Simulation summary

- Ag, Si–vacancy pair moving on the Ag sublattice, path: the lowest for long-range travel: r²SCAN (remark: a rival form or path lies close; the same calculation in PBEsol missed its lab check) pressure derivative of the migration barrier, dE_m/dP 2.9 Å³, dE_m/dε for in-plane biaxial strain, (111) plane (ε > 0 in tension, min. over orientations) -32 meV/%, biaxial strain sensitivity of the activation energy for migration, (111) plane, tension positive, signed maximum over orientations -10 meV/%, lowest (signed) strain coefficient of the migration energy among orientations, under uniaxial tension along [100] -29 meV/%, upper limit over orientations of the slope of hopping barrier versus tensile strain, uniaxial loading along [100] 10 meV/%
- tetragonal PbTiO3 (space group P4mm), W interstitial defect, in the growth that favours it most, with chemical potentials relative to the elements of -1.73 eV for W: r²SCAN with HSE06 band edges (remark: a lower state may be missing; an unsure finite-size correction; not checked against measurements) charge-state +4 formation energy (EF at the VB maximum) -2.14 eV
- reaction MoCp(CO)2(NO)* → MoCp(CO)(NO)* + CO* on Mo(110) precovered with 1.7 (Cp) per nm², 1.75 nm² cell: harmonic transition-state theory on RPBE//rev-vdW-DF2 (remark: an adsorbed state may be short-lived; it may split as it lands; may be too fast, as any rise to the separated fragments isn't counted) decadic logarithm of the forward rate coefficient in s⁻¹ at 200 °C 9.5, decadic logarithm of the forward rate coefficient in s⁻¹ at 300 °C 10.1, decadic logarithm of the forward rate coefficient in s⁻¹ at 400 °C 10.6
- gaseous AsH2(NMe2), name: (dimethylamino)arsine: PBE0-D3(BJ)//ωB97X-D3(BJ) (remark: not checked against measurements) first vertical ionization energy 8.42 eV, IP_ad 7.60 eV
- sinoite (Si2N2O), P-on-Si substitution, charge 0, spin 1/2, about C1 symmetry, nucleus: O with 2 Si at 1.61 Å, 3.82 Å from the atom with the most spin: HSE06 (remark: this charge is never the stable one) p-projected spin magnetization within the atom's PAW sphere 0.002 electrons
- Al–ligand bond scission on Al-terminated Al3Ti(110) (Al(N(CH3)2)(CH3)2* → Al(CH3)2* + N(CH3)2*): harmonic transition-state theory on rev-vdW-DF2 (remark: this method missed its lab check on barriers; only an estimate, as no saddle converged; further bonds break past the saddle) decadic logarithm of the forward rate coefficient in s⁻¹ at 200 °C 6.6, decadic logarithm of the forward rate coefficient in s⁻¹ at 300 °C 7.8, decadic logarithm of the forward rate coefficient in s⁻¹ at 400 °C 8.7, log10 of the reverse rate coefficient in s⁻¹ per surface site at 300 °C, for unit coverages of the reacting species 6.8, log10 of the reactive sticking probability at 300 °C 0.0
- S-substitutional Sn in freestanding ML 2H-MoS2: r²SCAN+rVV10 (remark: not checked against measurements) formation energy when neutral (from α-Sn and α-S) 2.99 eV
- gaseous ZnEt(OMe), name: ethyl(methoxo)zinc: B2GP-PLYP-D3(BJ)//ωB97X-D3(BJ) (remark: not checked against measurements) first vertical ionization energy 9.47 eV, IP_ad 9.05 eV
- wurtzite GaN (space group P63mc), Cu on Ga's site, charge 0, spin 1, about Cs symmetry, nucleus: Cu with 4 N at 1.96 to 1.99 Å, part of the defect and with the most spin: r²SCAN on HSE06 geometries (remark: transition-metal guests' couplings missed their lab check; much of the isotropic part may be the PAW potential's error; the orbital term is left out, and may be large) Fermi contact contribution to the ⁶³Cu hyperfine coupling -185 MHz
- gaseous RuCl(CO)3⁻, singlet, anion of: tricarbonylchlororuthenium: ωB97X-D3(BJ) largest angle subtended at Ru by C and Cl 169 degrees
- wz-AlN:In,Gd with 12.5% In and 12.5% Gd as percentages of all cation sites, stress-free, one quasi-random Al36In6Gd6N48 cell: LDA stiffened longitudinal acoustic velocity along c 8.04 km s⁻¹
- the reaction Cu(CH3C(O)CHC(CH2)O)(P(CH3)3)* → Cu(P(CH3)3)* + CH3C(O)CHC(CH2)O* on Cu(111): r²SCAN+rVV10//rev-vdW-DF2 (remark: the same calculation in rev-vdW-DF2 missed its lab check; the top lies below the separated reactants or products) barrier height from the adsorbed reactant to the transition state 0.35 eV
- a-SiO2 slab with 4.1 surface OH per nm², reaction O-H* + Ru(tmm)(CO)3 → O-Ru(CO)3(tmm·H)* (Ru(tmm)(CO)3 = tricarbonyl(trimethylenemethane)ruthenium), 1.45 nm² cell, gas at 10 Pa: transition-state theory on HSE06-D3(BJ)//r²SCAN+rVV10 (remark: r2SCAN+rVV10 missed its lab check on sticking probabilities; one patch of a glass that a learned potential made; the reference surface relaxed to a lower form; the slab has a lower form) activation energy of the reaction from the adsorbed state, from the local Arrhenius slope at 250 °C 0.94 eV, common logarithm of the forward reaction rate coefficient (per second, from the adsorbed state) at 250 °C 3.0, lg(k_rev/s⁻¹), T = 250 °C 2.3, log10 of the forward turnover frequency in s⁻¹ at 250 °C, neglecting the reverse reaction -2.6
- monoclinic (P21/c) ZrO2 with La on 6.25% of the cation sites and Ta on 6.25% of the cation sites, clamped to the polar phase's (001) plane at -2% biaxial strain, in its own lowest orientation, one quasi-random Zr28La2Ta2O64 cell: r²SCAN (remark: not checked against measurements) mean strain-clamped static permittivity, electronic plus ionic 21.2, static permittivity normal to the film at fixed strain, with its long axis along the film's normal and its twofold axis in the film's plane 17.3, tr(ε∞)/3 4.87, minimum principal static dielectric constant (clamped, constant strain) 17.0, intermediate principal static dielectric constant at constant strain 22.1, maximum principal value of the clamped static dielectric tensor (constant strain) 24.5
- decomposition of SiH2Br* into SiHBr* and H* over Si/Ti-terminated TiSi2(131) in the C54 phase (lattice constants ordered a < b < c): harmonic transition-state theory on r²SCAN+rVV10//rev-vdW-DF2 (remark: the same calculation in rev-vdW-DF2 missed its lab check on barriers; the barrier may be too low, as DFT didn't follow the whole path) decadic logarithm of the forward rate coefficient in s⁻¹ at 200 °C 10.1, decadic logarithm of the forward rate coefficient in s⁻¹ at 300 °C 10.7, decadic logarithm of the forward rate coefficient in s⁻¹ at 400 °C 11.1, log10 of the reverse rate coefficient in s⁻¹ per surface site at 300 °C, for unit coverages of the reacting species 7.2
- IrAl (space group Pm-3m), F(i) migration, at the highest saddle for diffusion in three dimensions, F next to 3 Al and 2 Ir: r²SCAN (remark: the real crystal is probably full of vacancies, unlike this ideal one) q_Bader(F) -0.92 e, Bader atomic volume of fluorine 8.0 Å³